Computed values

Cu3Hg2Ag2Pt (Pmmm) / DFT-r2SCAN / mean separation ⟨d⟩ between silver and its 12 closest neighbors 2.814 angstrom
Cu3Hg3AgPt (Pmmm) / DFT-r2SCAN / mean separation ⟨d⟩ between silver and its 12 closest neighbors 2.826 angstrom
Ag2Cd2Pt (Cm) / DFT-r2SCAN / mean separation ⟨d⟩ between silver and its 12 closest neighbors 2.929 angstrom / mean separation ⟨d⟩ between cadmium and its 12 closest neighbors 2.931 angstrom
Pd3AgHg3 (C2/m) / DFT-r2SCAN / mean separation ⟨d⟩ between silver and its 12 closest neighbors 2.959 angstrom / mean separation ⟨d⟩ between mercury and its 12 closest neighbors 2.943 angstrom
Ag3CuPd6Sb2 (Cm) / DFT-PBEsol / mean separation ⟨d⟩ between silver and its 12 closest neighbors 2.825 angstrom / mean separation ⟨d⟩ between copper and its 12 closest neighbors 2.794 angstrom
AgCu3Ti4Zr4 (Cm) / DFT-r2SCAN / mean separation ⟨d⟩ between silver and its 12 closest neighbors 2.935 angstrom / mean separation ⟨d⟩ between copper and its 12 closest neighbors 2.907 angstrom
AlPdAg7 (Imm2) / DFT-r2SCAN / mean separation ⟨d⟩ between silver and its 12 closest neighbors 2.876 angstrom
Ag3Cu5Ti (Imm2) / DFT-r2SCAN / mean separation ⟨d⟩ between silver and its 12 closest neighbors 2.755 angstrom
Cu21Ir2Ag (P2/m) / DFT-PBEsol / mean separation ⟨d⟩ between silver and its 12 closest neighbors 2.619 angstrom / mean separation ⟨d⟩ between iridium and its 12 closest neighbors 2.599 angstrom
Al2AgCuCo (Cmcm) / DFT-PBEsol / mean separation ⟨d⟩ between silver and its 12 closest neighbors 2.676 angstrom
Cu6Ni6Ag2Co (Fmm2) / DFT-r2SCAN / mean separation ⟨d⟩ between silver and its 12 closest neighbors 2.648 angstrom
Pt5Ag3Mn (Imm2) / DFT-PBEsol / mean separation ⟨d⟩ between silver and its 12 closest neighbors 2.790 angstrom